Simulation summary

According to LAK on r²SCAN geometries, an O atom (bonded to 3 Ga at 1.80 to 1.97 Å) in a-InGaZnO4 cooled at a rate of 3 × 10¹² K/s (quenched structure 1, no defects) (remark: such values missed their lab check; a learned potential made the glass) has a ¹⁷O quadrupole coupling constant (C_Q) of 4.52 MHz.